First-principles data

## Ga$_4$Se$_3$S [P3m1], mercury on the gallium site (site 2 of 8), 12.5% Hg
HSE06 hybrid DFT results
remark: doubtful
net spin moment of the cell: 0.200 μB
largest spin moment on one atom: 0.063 μB

## α-V$_2$Pb$_3$O$_8$ [C2], indium on the lead site (8-fold site), 1 in 6
DFT (PBE) results
remark: doubtful: the moment doesn't fit the electron count, so bands are partly filled on this k-mesh
net spin moment of the cell: 0.734 μB
largest spin moment on one atom: 0.403 μB